At the HSE06 hybrid DFT level, a complex of a vacant oxygen site and an interstitial hydrogen atom in A-type lanthanum oxide (charge -2, spin 3/2, on the O site with 4 La at a mean 2.39 Å, about C3v symmetry, nucleus: O with 4 La at 2.34 to 2.44 Å, 4.62 Å from the atom with the most spin, mean of 3 alike) (remark: the ground state is unsure) shows a smallest-magnitude principal value of the ¹⁷O hyperfine tensor of -0.07 MHz, a ¹⁷O principal hyperfine coupling constant (middle by magnitude) of 0.11 MHz, a largest-magnitude principal value of the ¹⁷O hyperfine tensor of -1.74 MHz and a core contribution to the ¹⁷O Fermi contact term of 0.46 MHz.
According to DFT-LDA, Zr-doped SrTiO3 perovskite (1 Zr replacing Ti per 4 f.u.) ((001) film at 0% biaxial strain, space group P1, pseudocubic axes a ≤ b, single domain at 0 K and fixed strain) (remark: the same calculation in r2SCAN+rVV10 missed its lab check; for one orientation of the dopants; the cell is polar, so this may be a frozen ferroelectric's response; its symmetry isn't settled; omits the quantum motion that keeps real SrTiO3 non-polar) has an average static dielectric constant of 94.9, a static relative permittivity along the film normal of 58.9, a static relative permittivity along the a axis of 98.0, a static relative permittivity along the b axis of 128 and a static dielectric constant along c of 58.8.
At the rev-vdW-DF2 level, an ordered monolayer of the phosphonic acid C6H7O3P (R-PO(OH)2 → RPO3* + H2, R = phenyl) on Cu(111) (clean surface) (3.64 molecules per nm², 1 per cell) (remark: not checked against measurements) shows a per-molecule reaction energy ΔE_r (from the uncoated surface and gaseous reactant, ΔE_r < 0 favorable) of -0.55 eV, a ΔE_rxn per unit area (vs uncoated surface + gas, negative if exothermic) of -2.0 eV/nm² and a φ (uncoated substrate) of 5.07 eV.
According to harmonic transition-state theory on optB88-vdW//rev-vdW-DF2, the reaction Mo((CH3)3CN)2* → Mo((CH3)3CN)* + (CH3)3CN* on Si-terminated Mo3Si(110) (remark: the same calculation in rev-vdW-DF2 missed its lab check on barriers) has a log10 k_fwd (s⁻¹) at 200 °C of -0.7, a log10 k_fwd (s⁻¹) at 300 °C of 1.6, a log10 k_fwd (s⁻¹) at 400 °C of 3.1 and a log10 of the reverse reaction rate per site in s⁻¹ at unit coverages and 300 °C of 4.9.
At the r²SCAN+rVV10//rev-vdW-DF2 level, oxygen adatom layer on the silicon-terminated Mo5Si3(110) surface (1.01 nm² cell) (remark: not checked against measurements; lies above a mixture of thinner and denser layers in rev-vdW-DF2) shows a mean formation energy per adsorbate at 11.9 per nm², against O2(g) of -3.57 eV.
At the r2SCAN meta-GGA level, B substituting for Si at the coincidence interface of tetragonal MoSi2(110) with Si-terminated 3C-SiC(111) (most stable site, one solute atom per 0.71 nm², matched at 4:9 surface cells, rotated by 0.1°, SiC strained by -2% and -2.3%) (remark: an idealized interface, with no sites tried inside the SiC) shows a r_min(B–Si) measured from the solute of 1.98 Å, a r_min(B–Mo) measured from the solute of 2.41 Å and a Voronoi volume of the B solute of 12.4 Å3.
At the RPBE on rescaled rev-vdW-DF2 geometries level, substitutional I at a site 2.3 Å below the Pd(111) surface (remark: the same calculation in rev-vdW-DF2 missed its lab check on pure metals) shows a substitution energy ΔE_sub (I source: HI gas minus 0.5 H2, Pd sink: solid Pd) of 0.74 eV and a seg. energy (ref. like site at depth 4.5 Å, negative favors this site) of -0.09 eV.
According to optB88-vdW on rev-vdW-DF2 geometries, an ordered monolayer of the phosphonic acid C8H19O3P (R-PO(OH)2 → RPO3H* + ½ H2, R = octyl) on bare Mo(110) (remark: not checked against measurements; a small difference, which magnifies errors) has a grafting energy per additional molecule between grafting densities of 3.58 and 4.09 nm⁻² (negative = favourable) of -4.2 eV and a grafting energy per additional molecule between grafting densities of 4.09 and 4.77 nm⁻² (negative = favourable) of -4.5 eV.